Calculated properties

| Compound | Space group | System | Method | Remark | Result |
|---|---|---|---|---|---|
| (0001)-oriented β-Si<sub>3</sub>N<sub>4</sub> with 6.0 NH<sub>2</sub> and 6.0 NH surface species per nm² | - | band of the C-H stretch of CH3 bonded to N (the lower in wavenumber of 2 such; 2 modes per cell) at the reacting site after the step N-H* + SiMe3(NMe2) → N-SiMe2(NMe2)* + CH4, cell area 1.5 nm² | DFT-PBEsol | not checked against measurements; the product may have lower forms | infrared intensity (per cell, field normal to the surface) 110 km/mol |
| a-SiO<sub>2</sub> slab with 4.1 surface OH per nm² | - | reaction RuCpEt(CO)2 → Ru(C5H5)Et(CO)* + CO (RuCpEt(CO)2 = dicarbonyl(cyclopentadienyl)(ethyl)ruthenium) at a full inhibitor layer of (dimethylamino)trimethylsilane (bound by SiMe3(NMe2) + H* → SiC3H9* + C2H7N; 2.8 per nm²), less one molecule per cell,, supercell area 1.45 nm², p<sub>gas</sub> = 10 Pa | transition-state theory on r2SCAN+rVV10 | not checked against measurements; one patch of a glass that a learned potential made; the slab has a lower form; with estimated vibrations | log10 of the net rate per site in s⁻¹, ignoring competing reactions (150 °C) -21.3; log10 of the net rate per site in s⁻¹, ignoring competing reactions (250 °C) -17.5; log10 of the net rate per site in s⁻¹, ignoring competing reactions (350 °C) -14.8 |
| HfZrO<sub>4</sub> (HZO) | Pc, #7 | substitutional Cu impurity at the Hf site, polar orthorhombic phase, Hf and Zr in alternate (001) planes, charge -1, spin 1, about C1 symmetry, nucleus: O with 1 Cu at 2.09 Å, 1 Hf at 2.13 Å and 2 Zr at 2.13 to 2.25 Å, 2.09 Å from the atom with the most spin | hybrid DFT (HSE06) | - | net p spin on the atom (in its PAW sphere) 0.121 electrons |
| initially bare Cu(111), after adsorbing 6.1 Br per nm² | - | 0.66 nm² cell | RPBE//r2SCAN+rVV10 | r2SCAN+rVV10 missed its lab check on level shifts | work function 4.86 eV; change in work function from the unmodified surface 0.19 eV |